harmonic transition-state theory on r2SCAN+rVV10//rev-vdW-DF2 gives the elementary step Rh(acac)(CO)2(ads) → Rh(CO)2(ads) + acac(ads) on NH-precovered Rh(211) (7.9 NH/nm²) (1.78 nm² cell, acac: acetylacetonate) (remark: the same calculation in rev-vdW-DF2 missed its lab check on clean surfaces' barriers; DFT didn't follow the whole path; the slab's lower magnetic state isn't used; may be too fast, as any rise to the separated fragments isn't counted) a 200 °C forward rate constant, log10(k/s⁻¹) of 0.5, a 300 °C forward rate constant, log10(k/s⁻¹) of 2.9, a 400 °C forward rate constant, log10(k/s⁻¹) of 4.6 and a log10 of the probability of reaction per impinging gas molecule at 300 °C, provided the layer does not block it of 0.0.